According to DFT (r2SCAN), Tc2Os6IrC in P3m1, no. 156 has a magnetic moment of 0.00 μB/atom.

At the DFT (r2SCAN) level, high-pressure δ-V2O5 shows an electronic permittivity of 8.09. Experiment gives V2O5 (Pmmn) an electronic permittivity of 4.